amorphous In-Zn-O with In:Zn = 5:1, In atom (bonded to 5 O; 3.45 Å from the defect) at interstitial H (charge +1; as a hydroxyl; nearest metals Zn at 2.4 Å, In at 2.7 Å, In at 2.8 Å, In at 3.0 Å and In at 3.5 Å); HSE06 on r2SCAN geometries (remark: such values missed their lab check, which had only other elements; a learned potential made the glass); indium-115 quadrupolar coupling C_Q 219 MHz
amorphous In-Ga-Zn-O (In:Ga:Zn = 3:2:1), In atom (bonded to 6 O; 2.67 Å from the defect) at interstitial H (charge +1; as a hydroxyl; nearest metals Zn at 2.3 Å, In at 2.4 Å, In at 2.6 Å, In at 2.7 Å and In at 3.5 Å); LAK on r2SCAN geometries (remark: such values missed their lab check, which had only other elements; a learned potential made the glass); indium-115 quadrupolar coupling C_Q 166 MHz
amorphous In-Ga oxide (In:Ga = 1:1), In atom (neighbours O at 2.09, 2.12, 2.19 and 2.21 Å; H at 1.86 Å; nearest metal In at 3.33 Å; 1.86 Å from the defect) at an O vacancy holding one H (charge -1; as H on metal; the missing O was bonded to 4 In; nearest metals In at 2.0 Å, In at 2.1 Å, In at 2.3 Å, In at 2.4 Å and In at 3.8 Å); HSE06 on r2SCAN geometries (remark: such values missed their lab check, which had only other elements; a learned potential made the glass; it may ionize in a larger cell; metals trap two of the electrons, and in HSE06 such forms are almost never as stable as charge +1); indium-115 quadrupolar coupling C_Q 189 MHz; EFG asymmetry parameter η 0.36
amorphous In-Ga-Zn-O (In:Ga:Zn = 4:1:1), In atom (bonded to 6 O at 2.13 to 2.53 Å), defect-free, melt-quenched sample 7; r2SCAN with semicore states (remark: such values missed their lab check, which had only other elements; a learned potential made the glass); indium-115 quadrupolar coupling C_Q 186 MHz
amorphous In-Ga-Zn oxide (In:Ga:Zn = 10:1:1), In atom (bonded to 6 O; to 5 O without the defect; 2.72 Å from the defect) at interstitial H (charge -1; as a hydroxyl; nearest metals Ga at 2.4 Å, In at 2.6 Å, In at 2.7 Å, In at 2.7 Å and In at 3.2 Å); r²SCAN (remark: such values missed their lab check, which had only other elements; a learned potential made the glass; metals trap two of the electrons, and in HSE06 such forms are almost never as stable as charge +1; includes a lasting rearrangement of the glass); indium-115 quadrupolar coupling C_Q 185 MHz; EFG asymmetry parameter η 0.37
amorphous In-Ga-O with In:Ga = 2:1, In atom (bonded to 6 O; to 7 O without the defect; 2.64 Å from the defect) at an O vacancy holding one H (charge +1; as H on metal; the missing O was bonded to 4 In; nearest metals In at 2.0 Å, In at 2.2 Å, In at 2.3 Å, In at 2.6 Å and In at 3.6 Å); HSE06 on r2SCAN geometries (remark: such values missed their lab check, which had only other elements; a learned potential made the glass); indium-115 quadrupolar coupling C_Q -251 MHz
amorphous In-Zn-O with In:Zn = 1:3, In atom (bonded to 6 O at 2.10 to 2.30 Å), defect-free, melt-quenched sample 5; LAK on r2SCAN geometries (remark: such values missed their lab check, which had only other elements; a learned potential made the glass); indium-115 quadrupolar coupling C_Q 151 MHz
amorphous In-Zn-O with In:Zn = 2:1, In atom (bonded to 5 O; 3.74 Å from the defect) at interstitial H (charge -1; as H on metal; nearest metals Zn at 1.9 Å, In at 2.0 Å, Zn at 2.1 Å, Zn at 2.8 Å and In at 3.3 Å); HSE06 on r2SCAN geometries (remark: such values missed their lab check, which had only other elements; a learned potential made the glass; usually not the lowest form at this charge); indium-115 quadrupolar coupling C_Q 302 MHz
amorphous In-Ga-Zn-O (In:Ga:Zn = 1:1:2), In atom (bonded to 5 O; 2.72 Å from the defect) at interstitial H (charge -1; as a hydroxyl; nearest metals Zn at 2.5 Å, Zn at 2.6 Å, Zn at 2.6 Å, Zn at 2.6 Å and In at 2.7 Å); HSE06 on r2SCAN geometries (remark: such values missed their lab check, which had only other elements; a learned potential made the glass; it may ionize in a larger cell; metals trap two of the electrons, and in HSE06 such forms are almost never as stable as charge +1; includes a lasting rearrangement of the glass); indium-115 quadrupolar coupling C_Q 263 MHz
amorphous In2O3, In atom (bonded to 6 O; 3.85 Å from the defect) at an O vacancy with one H 2.1 Å away (charge -1; as H on metal; the missing O was bonded to 3 In; the metals nearest to the vacant site are In at 1.6 Å, In at 1.8 Å, In at 2.1 Å, In at 3.6 Å and In at 3.8 Å); HSE06 on r2SCAN geometries (remark: such values missed their lab check, which had only other elements; a learned potential made the glass; it may ionize in a larger cell; metals trap two of the electrons, and in HSE06 such forms are almost never as stable as charge +1); indium-115 quadrupolar coupling C_Q -145 MHz
amorphous In-Ga-Zn oxide (In:Ga:Zn = 3:1:1), In atom (bonded to 5 O at 2.03 to 2.27 Å), defect-free, quenched sample 5; r2SCAN with semicore states (remark: such values missed their lab check, which had only other elements; a learned potential made the glass); indium-115 quadrupolar coupling C_Q -238 MHz
amorphous In-Ga-O with In:Ga = 3:1, In atom (bonded to 6 O; to 7 O without the defect; 2.74 Å from the defect) at an O vacancy holding one H (charge +1; as H on metal; the missing O was bonded to 4 In; nearest metals In at 2.2 Å, In at 2.4 Å, In at 2.6 Å, In at 2.7 Å and Ga at 2.9 Å); HSE06 on r2SCAN geometries (remark: such values missed their lab check, which had only other elements; a learned potential made the glass); indium-115 quadrupolar coupling C_Q 174 MHz
amorphous In-Ga oxide (In:Ga = 1:2), In atom (bonded to 5 O; to 6 O without the defect; 3.05 Å from the defect) at interstitial H (charge +1; as a hydroxyl; nearest metals Ga at 2.4 Å, Ga at 2.5 Å, In at 3.0 Å, Ga at 3.2 Å and Ga at 3.3 Å); r²SCAN (remark: such values missed their lab check, which had only other elements; a learned potential made the glass; includes a lasting rearrangement of the glass); indium-115 quadrupolar coupling C_Q 250 MHz; EFG asymmetry parameter η 0.57
amorphous In-Ga-Zn-O (In:Ga:Zn = 5:1:3), In atom (neighbours O at 2.12, 2.18, 2.21, 2.25 and 2.26 Å; H at 1.95 Å; nearest metal In at 3.10 Å; 1.95 Å from the defect) at an O vacancy holding one H (charge +1; as H on metal; the missing O was bonded to 4 In; nearest metals In at 2.0 Å, In at 2.0 Å, In at 2.3 Å, In at 3.6 Å and In at 3.6 Å); r²SCAN (remark: such values missed their lab check, which had only other elements; a learned potential made the glass); indium-115 quadrupolar coupling C_Q 87 MHz; EFG asymmetry parameter η 0.57
amorphous In-Zn-O with In:Zn = 1:5, In atom (with a share of the trapped electrons; neighbours O at 2.19, 2.22, 2.23 and 2.23 Å; nearest metal Zn at 3.05 Å; 2.12 Å from the defect) at an O vacancy (charge 0; the missing O was bonded to 1 In and 3 Zn; nearest metals In at 2.1 Å, Zn at 2.2 Å, Zn at 2.5 Å, Zn at 2.7 Å and Zn at 3.1 Å); LAK on r2SCAN geometries (remark: such values missed their lab check, which had only other elements; a learned potential made the glass; it may ionize in a larger cell); indium-115 quadrupolar coupling C_Q 76 MHz; EFG asymmetry parameter η 0.42
amorphous In-Ga-Zn-O (In:Ga:Zn = 2:1:3), In atom (bonded to 5 O; 3.78 Å from the defect) at an O vacancy holding one H (charge +1; as H on metal; the missing O was bonded to 1 In, 1 Ga and 1 Zn; nearest metals Zn at 1.9 Å, In at 2.2 Å, In at 3.0 Å, Zn at 3.1 Å and Zn at 3.1 Å); HSE06 on r2SCAN geometries (remark: such values missed their lab check, which had only other elements; a learned potential made the glass; includes a lasting rearrangement of the glass); indium-115 quadrupolar coupling C_Q 431 MHz